First-principles data

crystal & system & theory & remark & C_Q (e²qQ/h) of ²H [MHz] & quadrupolar asymmetry parameter η$_{Q}$ \\
\hline
a-InGaZnO (In:Ga:Zn = 5:1:3) & H atom (of a hydroxyl; nearest O at 0.984 and 1.91 Å; its O has In at 2.18 Å (which has 6 O), In at 2.19 Å (6 O), In at 2.27 Å (5 O)) at interstitial H (charge +1; as a hydroxyl; nearest metals In at 2.3 Å, In at 2.5 Å, In at 2.6 Å, Ga at 2.6 Å and In at 3.2 Å) & r2SCAN meta-GGA & such values missed their lab check, which had only other elements; a learned potential made the glass & 0.239 & 0.05 \\
amorphous InGaZnO4 & H atom (neighbours In at 1.97 Å (which has 5 O), In at 2.25 Å (5 O); nearest O at 2.64 and 2.79 Å) at an O vacancy holding one H (charge +1; as H on metal; the missing O was bonded to 3 In and 1 Ga; nearest metals In at 2.1 Å, In at 2.2 Å, Ga at 2.3 Å, In at 2.3 Å and Ga at 3.3 Å) & r2SCAN meta-GGA & such values missed their lab check, which had only other elements; a learned potential made the glass & 0.026 & 0.48 \\
a-InGaZnO (In:Ga:Zn = 3:1:2) & H atom (neighbours Zn at 1.63 Å (which has 3 O), Zn at 1.67 Å (3 O); nearest O at 2.60 and 2.72 Å) at interstitial H (charge -1; as H on metal; nearest metals Zn at 1.6 Å, Zn at 1.7 Å, Ga at 3.1 Å, In at 3.3 Å and In at 3.3 Å) & LAK on r2SCAN geometries & such values missed their lab check, which had only other elements; a learned potential made the glass; usually not the lowest form at this charge & 0.065 & 0.53 \\
gallium zinc oxide (amorphous, 1 Ga per 2 Zn) & H atom (of a hydroxyl; nearest O at 1.020 and 1.59 Å; its O has Ga at 1.87 Å (which has 3 O), Zn at 2.03 Å (4 O), Zn at 2.15 Å (4 O)) at an O vacancy holding two H (charge +2; as one H on metal and a hydroxyl; the missing O was bonded to 2 Ga and 1 Zn; nearest metals Ga at 1.8 Å, Ga at 1.9 Å, Zn at 2.3 Å, Zn at 2.7 Å and Zn at 3.6 Å) & r2SCAN meta-GGA & such values missed their lab check, which had only other elements; a learned potential made the glass & 0.152 & 0.09 \\
indium zinc oxide (amorphous, 1 In per 1 Zn) & H atom (neighbours Zn at 1.63 Å (which has 3 O), Zn at 1.76 Å (3 O); nearest O at 2.66 and 2.71 Å) at an O vacancy holding one H (charge +1; as H on metal; the missing O was bonded to 1 In and 3 Zn; nearest metals Zn at 1.9 Å, Zn at 2.0 Å, Zn at 2.1 Å, Zn at 2.7 Å and In at 3.0 Å) & HSE06 on r2SCAN geometries & such values missed their lab check, which had only other elements; a learned potential made the glass; includes a lasting rearrangement of the glass & 0.073 & 0.24 \\
a-InGaZnO (In:Ga:Zn = 3:1:1) & H atom (neighbours In at 1.86 Å (which has 4 O), Zn at 2.05 Å (3 O); nearest O at 2.73 and 2.82 Å) at an O vacancy holding two H (charge +2; as one H on metal and a hydroxyl; the missing O was bonded to 2 In and 2 Zn; nearest metals In at 2.0 Å, Zn at 2.2 Å, In at 2.4 Å, Zn at 2.7 Å and Zn at 3.1 Å) & LAK on r2SCAN geometries & such values missed their lab check, which had only other elements; a learned potential made the glass & 0.040 & 0.53 \\
a-InGaZnO (In:Ga:Zn = 2:1:2) & H atom (neighbours Zn at 1.63 Å (which has 3 O), Ga at 1.78 Å (5 O); nearest O at 2.55 and 2.57 Å) at interstitial H (charge -1; as H on metal; nearest metals Zn at 1.6 Å, Ga at 1.8 Å, In at 3.0 Å, Zn at 3.5 Å and In at 3.5 Å) & LAK on r2SCAN geometries & such values missed their lab check, which had only other elements; a learned potential made the glass; usually not the lowest form at this charge; includes a lasting rearrangement of the glass & 0.075 & 0.22 \\
Ga$_{2}$O$_{3}$ in the amorphous state & H atom (neighbours Ga at 1.56 Å (which has 3 O), Ga at 1.65 Å (4 O); nearest O at 2.21 and 2.24 Å; H at 2.15 Å) at an O vacancy holding two H (charge 0; as two H on metals; the missing O was bonded to 3 Ga; nearest metals Ga at 1.7 Å, Ga at 1.9 Å, Ga at 2.1 Å, Ga at 2.9 Å and Ga at 3.2 Å) & LAK on r2SCAN geometries & such values missed their lab check, which had only other elements; a learned potential made the glass & 0.109 & 0.33 \\